First-principles data

Within r²SCAN, La2Mn5B4 (lanthanum manganese boride) (space group Fmmm, orthorhombic) is found to have an E_form of -0.22 eV per atom. Tantalum at the calcium position (Ta(Ca)) (16-fold site) in Ca-Pt-Ga compound Ca3Pt2Ga9 (space group C2/m, monoclinic) (1 out of 6) was studied in N12, where its electronic density of states near the Fermi level (within about 0.4 eV) equals 0.318 states/eV per atom. Within GGA-PBEsol, a neutral tantalum antisite on the niobium site (Ta(Nb)) (next to 8 Nb) in Ta-Nb compound TaNb2 (space group Cmmm, orthorhombic) (cell size N_atoms = 24) is found to have an electronic density of states near the Fermi level (within about 0.4 eV) of 1.355 states/eV per atom. P substituting for V in VSe (space group P63/mmc) (1 in 18) was studied in GGA-PBEsol (remark: not the ground state), where its electronic density of states near the Fermi level (within about 0.4 eV) equals 0.951 states/eV per atom, its spin polarization ratio near the Fermi energy equals 42.21 %, its net spin magnetization integrated over the cell equals 34.3 μ_B and its max. atomic spin moment m_s equals 1.901 μ_B.